First-principles data

Within HSE06 on r²SCAN geometries, an O atom (bonded to 2 Ga and 1 Zn at 1.83 to 2.03 Å) in amorphous InGaZnO4 of low density (4.75 g/cm³) (defect-free, quenched sample 2) (remark: such values missed their lab check; a learned potential made the glass) is found to have a C_Q(¹⁷O) of 5.62 MHz.